DFT results

Q: What does r2SCAN meta-GGA give for an In atom (bonded to 4 O and 1 H; to 4 O without the defect; 1.98 Å from the defect) at interstitial H (charge -1; as H on metal; nearest metals Zn at 1.6 Å, In at 2.0 Å, Zn at 3.2 Å, Zn at 3.3 Å and In at 3.7 Å) in low-density a-InGaZnO₄ (ρ = 5.53 g/cm³) (remark: not checked against measurements; a learned potential made the glass; usually not the lowest form at this charge; without the cell's charged background, about 0.2 eV higher per unit of positive charge; with the core hole its sign may differ)?
A: The initial-state contribution to the In 1s binding energy shift from the average over In atoms in the defect-free film is -0.11 eV and the defect-induced initial-state shift in the In 1s binding energy of the same atom is -0.31 eV.